First-principles data

With r²SCAN, we obtain for Vac(Nb)^× in rhombohedral Mo2 Nb2 W3 (R-3m, #166) (simulation box of 28 atoms) a density of states within about 0.4 eV of the Fermi level of 0.548 states/eV per atom. Calculations on Co(Ni) in monoclinic Cu1 Li2 Ni1 O4 (P2/m, #10) (substitution level 1/4) with BLYP yield a density of states within about 0.4 eV of the Fermi level of 0.265 states/eV per atom, a spin polarisation near the Fermi level of -17.62 %, a net spin moment of the cell of 0.807 μB and a largest spin moment on one atom of 0.432 μB.